Calculated properties

When interstitial H near the interface of HfO2/SiO2 on Si(001) (2.8 Å into the amorphous SiO2 from interface 3, the second interface of SiO2 with HfO2, bonded to 1 O at charge +1, bonded to 1 Si at charge -1) is calculated with hybrid DFT (HSE06) (remark: one site in one model; its depth differs with its charge), the total spin magnetization in charge state -1 is 0.00 μ_B, the shortest bond length of the H atom, to Si, charge state -1 is 1.479 Å and the IAO charge on the hydrogen atom (q = -1) is -0.21 e.